Q: What does r2SCAN give for α-phase Ga2O3 (space group R-3c) with 6.25% of the Ga atoms replaced by W (2.6×10²¹ cm⁻³) (periodic array of neutral dopants, at the undoped r2SCAN lattice, no spin-orbit coupling) (remark: not checked against measurements)?
A: The theoretical mean position of the majority-spin W d level in the band gap with respect to the valence band top is 3.61 eV, the theoretical bottom of the W d level in the majority-spin channel within the bandgap, relative to the valence band maximum is 3.54 eV, the theoretical top of the majority-spin W d level in the gap above the valence band edge is 3.73 eV, the filling of the majority-spin tungsten d level in the gap is 100 % and the localisation on the W atom of the majority-spin in-gap W d band is 78 %.